A Hf atom (in C6H17HfN2; bonded to H and 2 N, and to 2 O of the surface) of the adsorbed product of the step O-Hf(NEtMe)3* + H2 → O-HfH(NEtMe)2* + HNEtMe (earlier: Hf(NEtMe)4 binds at O-H and loses NEtMe as HNEtMe) on (101) surface of α-cristobalite SiO₂ with a single-silanol density of 4.9 nm⁻² (at a coverage of 0.61/nm²) was studied in r²SCAN+rVV10 (remark: the product may have lower forms), where its bond length Hf-H equals 1.89 Å, its shortest bond length Hf-N equals 2.01 Å, its longest bond length Hf-N equals 2.02 Å, its shortest bond length Hf-O (to the surface) equals 1.96 Å, its longest bond length Hf-O (to the surface) equals 2.52 Å and its height above the adsorbate-free surface's top heavy atom equals 1.3 Å.